{"compound": "HfZrO4", "space_group": "Pc", "system": "W on Hf's site next to Y on Hf's site, an ordered alloy", "method": "DFT-HSE06", "remark": "shallow levels aren't counted", "highest charge state in which the defect is stable [e]": 1}